Computed values

Crystal & Space group & System & Theory & Remark & E_form [eV] \\
\hline
RuLa2N3 & No. 71 & neutral Vac_La center, 30-atom host supercell, chemical potentials taken from the elemental phases & BLYP & doubtful: it includes the strain energy of another functional's geometry & 6.3 \\
SrCaTi2N4 & P4mm & neutral Ti vacancy (site 1 of 2), 32-atom cell, from the pure elements & DFT (r2SCAN) & - & 11.3 \\
Pb7S3Se3Te & No. 1 & neutral Te_Se center (site 3 of 3), 28-atom host supercell, chemical potentials taken from the elemental phases & DFT-PBEsol & - & 0.5 \\
AlGa2B3As6 & No. 8 & neutral Vac_B center (site 3 of 3), 48-atom host supercell, chemical potentials taken from the elemental phases & DFT-PBEsol & doubtful: it relaxed to a cell whose proportions differ from the given one's by over 8% & 1.3 \\
Ti3Te5 & P-1 & neutral Te vacancy (site 3 of 5), 32-atom cell, Te-rich & DFT-PBEsol & - & 3.0 \\
Al3Ga3NAs5 & No. 6 & neutral Al_As center (site 1 of 5), 24-atom host supercell, chemical potentials taken from the elemental phases & DFT (r2SCAN) & - & 3.4 \\
In3Zr5 & No. 193 & neutral In_Zr center (8-fold site), Zr-rich limit, 32-atom supercell & PET-OMAD-S (machine-learned potential) & - & 1.3 \\
ordered Sn0.25Ge0.75O2 & No. 10 & neutral Vac_O center (site 4 of 4), 48-atom host supercell, chemical potentials taken from the elemental phases & DFT (r2SCAN) & - & 5.1 \\
Ni4La2P3 & No. 119 & neutral Vac_La center, 36-atom host supercell, chemical potentials taken from the elemental phases & DFT (r2SCAN) & - & 4.7 \\
PtCo2Fe & No. 123 & neutral Co_Fe center, 32-atom host supercell, chemical potentials taken from the elemental phases & r2SCAN+rVV10 & - & 0.3 \\
LaOs2B2 & Fddd & neutral B vacancy, 30-atom cell, from the pure elements & MACE-MPA-0 (machine-learned potential) & - & 2.7 \\
BaP2O4H4 & No. 68 & neutral Vac_Ba center, 44-atom host supercell, chemical potentials taken from the elemental phases & rVV10 & - & 11.1 \\
TiTa5Al2C4 & P-3m1 & neutral C vacancy (next to 3 Ta and 3 Ti), 48-atom cell, from the pure elements & DFT (r2SCAN) & doubtful & 2.1 \\
Pt2TaS2Se4 & No. 8 & neutral S_Se center (site 3 of 4), 27-atom host supercell, chemical potentials taken from the elemental phases & r2SCAN+D3(BJ) & - & -0.1 \\
Al3Cu2NiIr2 & No. 35 & neutral N_i center, 32-atom host supercell, chemical potentials taken from the elemental phases & DFT-PBEsol & - & 1.2 \\
Ca2LiNTe & No. 123 & neutral Vac_Li center, 30-atom host supercell, chemical potentials taken from the elemental phases & DFT-PBEsol & - & 2.2 \\
SnHfGe2O7 & C2 & neutral Ge vacancy, 33-atom cell, from the pure elements & hybrid DFT (HSE06) & doubtful: two programs disagree under PBEsol & 2.8 \\
Au7AgGa2Sb2 & I4/mmm & neutral C interstitial, 24-atom cell, from the pure elements & PET-OMAD-S (machine-learned potential) & - & 3.3 \\
Pd8PtSr3 & No. 12 & neutral Vac_Sr center (16-fold site), 36-atom host supercell, chemical potentials taken from the elemental phases & DFT-PBEsol & - & 3.2 \\
RhNiKCl6 & No. 149 & neutral Vac_Cl center, 27-atom host supercell, chemical potentials taken from the elemental phases & DFT-PBEsol & - & 2.3 \\
SnZrS2Se2 & No. 8 & neutral S_Sn center, 24-atom host supercell, chemical potentials taken from the elemental phases & LAK & doubtful: it includes the strain energy of another functional's geometry & 2.6 \\
NaRbO & No. 129 & neutral Vac_Rb center, 24-atom host supercell, chemical potentials taken from the elemental phases & PBEsol+D3(BJ) & doubtful: it includes the strain energy of another functional's geometry & 2.5 \\
Ir5CrMo2 & No. 38 & neutral Mo_Ir center (site 2 of 3), 32-atom host supercell, chemical potentials taken from the elemental phases & r2SCAN+rVV10 & doubtful: it includes the strain energy of another functional's geometry & 0.8 \\
SnPbS2 & No. 12 & neutral Pb_S center (site 4 of 4), 48-atom host supercell, chemical potentials taken from the elemental phases & MACE-MPA-0 (machine-learned potential) & - & 1.8 \\
SnGe4O9 & No. 5 & neutral Cu_i center, 28-atom host supercell, chemical potentials taken from the elemental phases & PET-OMat-S (machine-learned potential) & - & 1.4 \\
AlGaBP3 & No. 156 & neutral B_Ga center, 54-atom host supercell, chemical potentials taken from the elemental phases & DFT (LDA) & - & 0.2 \\
ScLuY2O6 & No. 187 & neutral Y_i center, 30-atom host supercell, chemical potentials taken from the elemental phases & DFT-PBEsol & - & 3.1 \\
Ti3Te2 & I4/mmm & neutral Ti vacancy (10-fold site), 45-atom cell, Ti-rich & rVV10 & - & 2.2 \\
Ta3WSe8 & Cm & neutral Se vacancy (site 8 of 8), 36-atom cell, from the pure elements & rVV10 & - & 2.2 \\
Nb4BaLi3O12 & No. 204 & neutral Vac_Li center, 40-atom host supercell, chemical potentials taken from the elemental phases & hybrid DFT (HSE06) & doubtful: it includes the strain energy of another functional's geometry & 1.8 \\
Al3Cu2Pt3 & No. 99 & neutral Vac_Cu center (next to 4 Al and 8 Pt), 32-atom host supercell, chemical potentials taken from the elemental phases & MACE-MPA-0 (machine-learned potential) & - & 0.7 \\
Ti3Nb2Al2C3 & R-3m & neutral Ti-on-Al antisite, 40-atom cell, from the pure elements & WC & doubtful: it includes the strain energy of another functional's geometry & 1.2 \\